Calculations on Cu6ThO8 [Fm-3m] with r2SCAN+U yield a net magnetization of 0.00 μ_B/atom. With r2SCAN+rVV10, we obtain for rhombohedral ScTlTe2 [No. 166] an atomic volume of 31.2 Å^3/atom. Calculations on tetragonal In2NiO4 [No. 91] with HSE yield a HSE06 maximum zone-center phonon frequency without the non-analytical term correction of 673 cm^-1. With HSE, we obtain for PtSiS [Pca21] a heat of formation of -0.85 eV per atom.